Computed values

ordered Mg₀.₂₅Cd₀.₂₅Zn₀.₅O in Pmm2, no. 25, substitutional Al impurity at the Zn site (Al_{Zn}), on 1 of 8 sublattice sites by HSE -> calculated widest gap near the Fermi level 2.160 eV, calculated gap between filled and empty levels 0.000 eV
Ca₂MgSr₂ in I4/mmm, no. 139, (100) surface, film thickness 6.2 Å by GGA-PBEsol -> density of states within about 0.2 eV of the Fermi level 1.332 states/eV per atom
stannite copper zinc germanium selenide in I4̄2m, no. 121, substitutional W impurity at the Cu site (W_{Cu}), on 1 of 8 sublattice sites by HSE (remark: doubtful: a missing or small moment may come from starting with too little spin, or none) -> calculated gap between filled and empty levels 0.000 eV
V3Cu in Pm-3n by r²SCAN -> density of states within about 0.4 eV of the Fermi level 1.153 states/eV per atom, spin polarisation near the Fermi level 16.38 %, largest spin moment on one atom 0.380 μB